| compound | case | method | remark | Ce segregation energy relative to the film center, negative when favorable [eV per Ce] |
|---|---|---|---|---|
| unsupported 6-cation-layer (001) slab cleaved from ferroelectric o-Hf<sub>0.5</sub>Zr<sub>0.5</sub>O<sub>2</sub> (Pca21) | polar axis c, Hf and Zr in alternate planes, 1×2 cell, with 2 × (OH⁻ added on the positive face and H⁺ added on the negative face), doped with 1 Ce for Hf per 53 Å² cell, dopants in the outermost cation layer at the polarization's negative face | one-shot HSE06 on r²SCAN+rVV10 orbitals and geometries | the same calculation in r2SCAN+rVV10 missed its lab check | -0.886 |